According to r2SCAN, orthorhombic Ra2SiO4 in Pnma, no. 62 has a density ρ of 7.52 g/cm³, an energy relative to competing phases of -86 meV per atom and a cohesive energy per atom of 5.87 eV per atom.

According to r²SCAN+U, trigonal potassium nickel(IV) periodate (KNiIO6) in P312, no. 149 has a density ρ of 4.13 g/cm³ and an energy relative to competing phases of 10 meV per atom.

According to r²SCAN+rVV10, LaRuRhSi2 in I-4m2 has a density ρ of 7.55 g/cm³, an energy relative to competing phases of -11 meV per atom, a cohesive energy per atom of 6.33 eV per atom and a total density of states (TDOS) at EF of 0.46 per eV per atom.

According to r2SCAN, orthorhombic PdBa2 in Pnma, no. 62 has a density ρ of 5.56 g/cm³, an energy relative to competing phases of 81 meV per atom, a cohesive energy per atom of 3.10 eV per atom and a total density of states (TDOS) at EF of 0.77 per eV per atom.

At the r2SCAN level, orthorhombic SnNiSe in Pca21, no. 29 shows a density ρ of 7.65 g/cm³, an energy relative to competing phases of 15 meV per atom, a cohesive energy per atom of 3.83 eV per atom and a total density of states (TDOS) at EF of 0.12 per eV per atom.

At the r²SCAN+rVV10 level, trigonal InMgSiSe3 in P-31m, no. 162 shows a density ρ of 4.33 g/cm³ and a cohesive energy per atom of 3.66 eV per atom.

At the PBEsol level, Li3Au3Sn2 in P-4m2 shows a density ρ of 10.18 g/cm³ and a total density of states (TDOS) at EF of 0.25 per eV per atom.

According to r²SCAN+rVV10, rhombohedral AcLa4 in R-3m, no. 166 has a density ρ of 6.92 g/cm³ and a cohesive energy per atom of 4.13 eV per atom.

According to r²SCAN+rVV10, monoclinic LiWO3(OH)·H2O in P21, no. 4 has a density ρ of 4.96 g/cm³, an energy relative to competing phases of 24 meV per atom and a cohesive energy per atom of 4.90 eV per atom.

At the r2SCAN level, tetragonal Os2YSi2 in I4/mmm, no. 139 shows a density ρ of 10.46 g/cm³, an energy relative to competing phases of -99 meV per atom, a cohesive energy per atom of 6.72 eV per atom and a total density of states (TDOS) at EF of 0.52 per eV per atom.

At the r²SCAN+rVV10 level, tetragonal IrMg2Lu2 in I4/mmm, no. 139 shows a density ρ of 8.83 g/cm³, an energy relative to competing phases of 40 meV per atom, a cohesive energy per atom of 4.54 eV per atom and a total density of states (TDOS) at EF of 0.46 per eV per atom.

At the r2SCAN level, orthorhombic CoTb2BaO5 in Immm, no. 71 shows a density ρ of 7.90 g/cm³ and an energy relative to competing phases of -11 meV per atom.

At the rev-vdW-DF2 level, rhombohedral Pm2TlI2 in R-3m, no. 166 shows a density ρ of 7.06 g/cm³, an energy relative to competing phases of 1 meV per atom and a total density of states (TDOS) at EF of 0.38 per eV per atom.

At the r2SCAN level, hexagonal LiGeCl3 in P63, no. 173 shows a density ρ of 2.50 g/cm³, an energy relative to competing phases of 40 meV per atom and a cohesive energy per atom of 3.21 eV per atom.

When BeSO4 (I-4) is measured, the density is 2.443 g/cm³ (tetragonal). At the r²SCAN+rVV10 level, α-anhydrous beryllium sulfate shows a density ρ of 2.58 g/cm³, an energy relative to competing phases of -174 meV per atom and a cohesive energy per atom of 5.08 eV per atom.

Experiment gives RuB2 (Pmmn) a density of 7.567 g/cm³ (X-ray). According to r2SCAN, orthorhombic ruthenium diboride has a density ρ of 7.58 g/cm³, an energy relative to competing phases of -14 meV per atom, a cohesive energy per atom of 6.54 eV per atom and a total density of states (TDOS) at EF of 0.18 per eV per atom.

At the r2SCAN level, Na2ZnGaH2 in R3m shows a density ρ of 3.01 g/cm³, a cohesive energy per atom of 2.01 eV per atom and a total density of states (TDOS) at EF of 0.21 per eV per atom.

According to r²SCAN+rVV10, orthorhombic AgCs2Cl3 in Immm, no. 71 has a density ρ of 3.83 g/cm³ and a cohesive energy per atom of 3.18 eV per atom.

According to PBEsol, MgPd2Sn in Fm-3m has a density ρ of 8.98 g/cm³ and a total density of states (TDOS) at EF of 0.35 per eV per atom.

According to r2SCAN, monoclinic CsSbS2 in C2/c, no. 15 has a density ρ of 3.56 g/cm³, an energy relative to competing phases of 10 meV per atom and a cohesive energy per atom of 3.16 eV per atom.

Experimentally, K2O (Fm-3m) has a density of 2.3 g/cm³ (cubic). At the vdW-DF-cx level, antifluorite K2O in Fm-3m shows a density ρ of 2.43 g/cm³ and an energy relative to competing phases of -180 meV per atom.

According to r2SCAN, orthorhombic CdBaO2 in Pnma, no. 62 has a density ρ of 6.91 g/cm³, an energy relative to competing phases of -22 meV per atom and a cohesive energy per atom of 4.25 eV per atom.

At the r2SCAN level, rhombohedral SbS2 in R-3m, no. 166 shows a density ρ of 4.26 g/cm³, an energy relative to competing phases of 122 meV per atom, a cohesive energy per atom of 2.95 eV per atom and a total density of states (TDOS) at EF of 0.58 per eV per atom.

According to r2SCAN, orthorhombic Sn7Sc2 in Immm, no. 71 has a density ρ of 6.78 g/cm³, an energy relative to competing phases of 48 meV per atom, a cohesive energy per atom of 3.70 eV per atom and a total density of states (TDOS) at EF of 0.40 per eV per atom.

At the r2SCAN level, Pt2Cu2Zn in I4/mmm shows a density ρ of 14.57 g/cm³, an energy relative to competing phases of 26 meV per atom and a total density of states (TDOS) at EF of 0.284 per eV per atom.

Experimentally, CuCl (F-43m) has a cohesive energy of 596 kJ/mol (heats of formation). Experimentally, CuCl (nantokite, F-43m) has a density of 4.14 g/cm³ (measured specific gravity). At the r²SCAN+rVV10 level, cubic copper monochloride (CuCl) in Fm-3m, no. 225 shows a density ρ of 5.11 g/cm³, an energy relative to competing phases of 170 meV per atom and a cohesive energy per atom of 3.19 eV per atom.

At the r2SCAN level, hexagonal Pd2YKP2 in P63/mmc, no. 194 shows a density ρ of 5.18 g/cm³, an energy relative to competing phases of 20 meV per atom, a cohesive energy per atom of 4.29 eV per atom and a total density of states (TDOS) at EF of 0.51 per eV per atom.

At the r²SCAN+rVV10 level, TlIn2Bi2 in P-3m1 shows a density ρ of 8.53 g/cm³, a cohesive energy per atom of 2.55 eV per atom and a total density of states (TDOS) at EF of 0.331 per eV per atom.

In the lab, TaS2 (P-3m1) shows a density of 7.16 g/cm³ (1s, x-ray). According to vdW-DF-cx, 1T-tantalum disulphide has a density ρ of 7.24 g/cm³, an energy relative to competing phases of 23 meV per atom and a total density of states (TDOS) at EF of 0.48 per eV per atom.

According to r2SCAN, CaYMg2 in Fm-3m has a density ρ of 2.52 g/cm³, an energy relative to competing phases of 30 meV per atom, a cohesive energy per atom of 2.48 eV per atom and a total density of states (TDOS) at EF of 0.76 per eV per atom.

At the r2SCAN level, tetragonal potassium tetracyanothallate(III) (KTl(CN)4) in I41/a, no. 88 shows a density ρ of 2.79 g/cm³, an energy relative to competing phases of 493 meV per atom and a cohesive energy per atom of 4.92 eV per atom.

According to r²SCAN+rVV10, rhombohedral PtAg2Br6 in R-3, no. 148 has a density ρ of 6.31 g/cm³, an energy relative to competing phases of -41 meV per atom and a cohesive energy per atom of 2.78 eV per atom.